1. Te-doped Ge (Fd-3m, 3.12 at.% substitutional Te, 1.4×10²¹ cm⁻³), regularly spaced neutral dopants, constrained to the pristine r2SCAN cell, no SO coupling, CBM assigned to the L point: LAK on r²SCAN geometries (remark: not checked against measurements; the sampled k-points may miss some valleys) Fermi level above the conduction band edge (undoped host with as many electrons in jellium) 0.623 eV
2. amorphous mixed oxide of indium, gallium and zinc in the atomic proportions 1:3:6, O atom (bonded to 2 Ga and 1 Zn; 2.73 Å from the defect) at interstitial H (charge +1; as a hydroxyl; nearest metals Zn at 2.4 Å, Ga at 2.4 Å, Ga at 2.5 Å, Ga at 2.5 Å and Zn at 2.6 Å): HSE06 on r²SCAN geometries (remark: such values missed their lab check; a learned potential made the glass; includes a lasting rearrangement of the glass) quadrupole coupling C_Q of ¹⁷O 4.64 MHz
3. CO(ads) on Al₃Ti(110) with Al termination: rev-vdW-DF2 (remark: this method missed its lab check) adsorption energy (negative if bound) -1.27 eV, formation energy (against CH4(g), H2O(g) and H2(g)) 1.48 eV
4. gas-phase abstraction Ru(C6H6)(chd) + OH → Ru(cyclo[CH2CHCHCHCHCH])(C6H6) + H2O, chd: 1,3-cyclohexadiene: transition-state theory with Eckart tunneling on ωB97M-V//ωB97X-D3(BJ) (remark: not checked against measurements; in ωB97M-V at 300 °C it's limited by collisions, so only an upper bound; part of the path wasn't followed, so the barrier may be higher; overstated, as the saddle lies below the reactants) log10 of the rate constant in cm³ molecule⁻¹ s⁻¹ (100 °C, high-pressure limit) -9.3, log10 of the rate constant in cm³ molecule⁻¹ s⁻¹ (200 °C, high-pressure limit) -9.2, log10 of the rate constant in cm³ molecule⁻¹ s⁻¹ (300 °C, high-pressure limit) -9.3, log10 of the rate constant in cm³ molecule⁻¹ s⁻¹ (400 °C, high-pressure limit) -9.6
5. gaseous GaMeCl2, name: dichloro(methyl)gallium: ωB97M-V//ωB97X-D3(BJ) (remark: not checked against measurements) adiabatic ionization energy 10.31 eV, adiabatic electron affinity 1.13 eV, anion vertical detachment energy 2.34 eV
6. SiMe3(OMe) adsorbed on hydroxylated monoclinic HfO2(-111), with 2.3 terminal OH and 2.3 bridging OH per nm², molecular adsorbate, areal density 0.76 nm⁻²: r²SCAN+rVV10 (remark: not checked against measurements; at best metastable, as a reacted form is lower in r2SCAN+rVV10) adsorption energy (negative if bound) -1.37 eV
7. alpha-gallium mononitride, Vac_N-O_N pair, lowest-energy configuration for each charge state: r2SCAN (remark: not checked against measurements) relaxation volume (charge 0) -1.5 Å³, slope of the formation energy with tensile biaxial strain in the (001) plane (charge 0) 37 meV/%, slope of the formation energy with tensile strain under uniaxial stress along [100] (charge 0, minimum over orientations) -31 meV/%, slope of the formation energy with tensile strain under uniaxial stress along [100] (charge 0, maximum over orientations) 99 meV/%
8. gas-phase DEA pathway of GeF(NH₂)₂ with GeF(NH₂)⁻ as the ionic fragment and NH₂ as the neutral fragment: r²SCAN-D4//ωB97X-D3(BJ) (remark: not checked against measurements) thermochemical threshold energy at 0 K 1.18 eV
9. non-crystalline InGaZnO₄, O atom (bonded to 2 In and 1 Zn; 3.18 Å from the defect) at an O vacancy holding one H (charge -1; as H on metal; the missing O was bonded to 1 In, 1 Ga and 1 Zn; nearest metals In at 1.8 Å, Zn at 1.9 Å, Ga at 2.1 Å, In at 2.7 Å and In at 3.5 Å): HSE06 on r²SCAN geometries (remark: such values missed their lab check; a learned potential made the glass; it may ionize in a larger cell; metals trap two of the electrons, and in HSE06 such forms are almost never as stable as charge +1) quadrupole coupling C_Q of ¹⁷O 4.23 MHz
10. the gas-phase oxidative addition Pt(CH3)2 + H2O → PtH(CH3)2(OH): ωB97X-D3(BJ) reaction entropy at 298 K and 1 bar -140.2 J/(mol K), zero-point contribution to the reaction enthalpy 6.9 kJ/mol
11. gaseous TiOBr, name: bromooxotitanium: CCSD(T)//ωB97X-D3(BJ) (remark: not checked against measurements) vertical ionization energy 8.29 eV, adiabatic ionization energy 7.80 eV, vertical electron affinity 1.44 eV, adiabatic electron affinity 1.59 eV, anion vertical detachment energy 1.62 eV
12. 4H-carborundum (space group #186), Cuᵢ defect, 4H polytype, +1 charge state, defect concentration 1×10²⁰ cm⁻³, free-carrier scattering neglected, RTA at 300 K: PBEsol (partly with r²SCAN force constants) + T-matrix and Boltzmann transport (remark: the same calculation in r2SCAN missed its lab check on dopants that give free carriers; the defect's scattering is probably a little low; from a small supercell, whose images affect the defect strongly) phonon frequency (below which 50% of the heat is carried) 2.6 THz, phonon mean free path (below which 50% of the heat is carried) 1200 nm
13. hafnium(IV) silicate (space group #141), Ru_Hf defect: G₀W₀@r²SCAN + r²SCAN relaxation energies (remark: less sure for a partly filled d or f shell; an unsure finite-size correction; the host's gap may be too narrow; not converged with the cell's size; not checked against measurements) transition level above valence band (-2/-4) 6.65 eV
14. gaseous InMe(NEtMe)⁻, singlet, anion of: (ethylmethylamido)(methyl)indium: ωB97X-D3(BJ) In-C distance (center to ligand) 2.288 Å, In-N distance 2.162 Å, C-In-N angle 95 degrees
15. structural model 4 of the Si(001)/SiO₂ interface, Si dangling bond (backed by three Si, a model of the Pb1 centre) near the interface, z = 0.8 Å into Si, with z = 0 at interface 2: HSE06 (remark: one site in one model) net spin moment (charge state -1) 0.00 μB, length of the Si atom's shortest bond, to Si (charge state -1) 2.389 Å, intrinsic atomic orbital (IAO) charge of the Si atom (charge state -1) -0.37 e
16. tantalum disilicide (space group #180), ruthenium diffusing by the vacancy mechanism, Ta-site substitutional–vacancy pair, vacancy also on the Ta site: optB86b-vdW on r²SCAN geometries (remark: not checked against measurements) solute-vacancy binding energy (positive if they attract) 0.29 eV